Compound; System; Method; Remark; Result
orthorhombic (Pca2_1) HfO2(001) ferroelectric capacitor with Mo(110) electrodes at zero bias; 8 cation planes thick, bcc Mo strained to fit the film, abrupt single-domain model, polarization counted from cubic fluorite, with 1 O added for each outermost cation at its top interface; LDA on r2SCAN+rVV10 geometries; not checked against measurements; shift in the average of the top and bottom electron barriers on switching the polarization from down to up -0.38 eV
short-circuited TaN(111)/Pca2_1-Hf0.5Zr0.5O2(001)/TaN(111) heterostructure with each electrode terminated by its Ta plane; 8 cation planes thick, ordered alloy, rock-salt TaN strained to fit the film, abrupt single-domain model, polarization counted from cubic fluorite, with 1/2 O added and 1/2 H added for each outermost cation at its top interface; TASK on r2SCAN+rVV10 geometries; "not checked against measurements; an electrode reconstructed"; shift in the average of the top and bottom electron barriers on switching the polarization from down to up 0.16 eV
a shorted capacitor of wurtzite AlN (0001) between Pt(111) electrodes; 8 cation planes thick, fcc Pt strained to fit the film, single domain, with 1/3 F added for each outermost cation at its top interface; RPBE on r2SCAN+rVV10 geometries; "not checked against measurements; an electrode reconstructed; an interface reacted"; "shift in the average of the top and bottom electron barriers on switching the polarization from down to up -0.12 eV; energy difference between the two polarisation directions (upward minus downward) -0.08 J m-2"
orthorhombic (Pca2_1) Hf0.5Zr0.5O2(001) ferroelectric capacitor with W(110) electrodes at zero bias; 8 cation planes thick, ordered alloy, bcc W strained to fit the film, single domain, polarization counted from cubic fluorite, with Ge in place of all the outermost cations at its top interface; RPBE on r2SCAN+rVV10 geometries; "not checked against measurements; an interface reacted"; "shift in the average of the top and bottom electron barriers on switching the polarization from down to up -0.88 eV; energy difference between the two polarisation directions (upward minus downward) 0.05 J m-2"
a shorted capacitor of polar (Pca21) HfO2 (111) between Ru(0001) electrodes; 6 cation planes thick, hcp Ru strained to fit the film, abrupt single-domain model, polarization counted from cubic fluorite, with 1/2 O added for each outermost cation at its top interface; RPBE on r2SCAN+rVV10 geometries; not checked against measurements; "shift in the average of the top and bottom electron barriers on switching the polarization from down to up 0.00 eV; energy difference between the two polarisation directions (upward minus downward) -0.48 J m-2"
a shorted capacitor of polar (Pca21) Hf0.5Zr0.5O2 (001) on Ti-ended TiN(111) and under Al(111); 8 cation planes thick, ordered alloy, rock-salt TiN and fcc Al strained to fit the film, abrupt single-domain model, polarization counted from cubic fluorite; r2SCAN+rVV10; "not checked against measurements; the top electrode is strained by up to 6.9%; an electrode reconstructed"; "shift in the average of the top and bottom electron barriers on switching the polarization from down to up 0.56 eV; energy difference between the two polarisation directions (upward minus downward) -0.44 J m-2; first-order offset voltage applied to the top electrode to make Pup and P_down equally stable 0.42 V"
short-circuited TiN(111)/Pca2_1-Hf0.5Zr0.5O2(001)/TiN(111) heterostructure with each electrode terminated by its N plane; 8 cation planes thick, ordered alloy, rock-salt TiN strained to fit the film, abrupt single-domain model, polarization counted from cubic fluorite, with 1 O added for each outermost cation at its top interface; RPBE on r2SCAN+rVV10 geometries; "not checked against measurements; an electrode reconstructed; sensitive to spin"; shift in the average of the top and bottom electron barriers on switching the polarization from down to up -1.75 eV
orthorhombic (Pca2_1) Hf0.5Zr0.5O2(001) ferroelectric capacitor with Mo(110) electrodes at zero bias; 8 cation planes thick, ordered alloy, bcc Mo strained to fit the film, abrupt single-domain model, polarization counted from cubic fluorite, with Mg in place of all the outermost cations and 1 O removed for each outermost cation at its top interface; r2SCAN+rVV10; not checked against measurements; "shift in the average of the top and bottom electron barriers on switching the polarization from down to up 0.06 eV; energy difference between the two polarisation directions (upward minus downward) -0.38 J m-2; first-order offset voltage applied to the top electrode to make Pup and P_down equally stable 0.37 V"
wurtzite-type Al0.67Sc0.33N(0001) capacitor with Ti-terminated TiN(111) electrodes at zero bias; 8 cation planes thick, ordered alloy with zigzag chains of the rarer cation, rock-salt TiN strained to fit the film, abrupt single-domain model, with 1 N removed and 1 O added for each outermost cation at its top interface; LDA on r2SCAN+rVV10 geometries; "not checked against measurements; the electrode is strained by up to 5.6%; a band edge is near the Fermi level in r2SCAN+rVV10, so carriers may spill into the film"; shift in the average of the top and bottom electron barriers on switching the polarization from down to up -1.00 eV
a shorted capacitor of wurtzite Al0.67Sc0.33N (0001) between Pt(111) electrodes; 8 cation planes thick, ordered alloy with zigzag chains of the rarer cation, fcc Pt strained to fit the film, single domain, with 1/3 O added for each outermost cation at its top interface; TASK on r2SCAN+rVV10 geometries; "not checked against measurements; an interface reacted"; shift in the average of the top and bottom electron barriers on switching the polarization from down to up -0.61 eV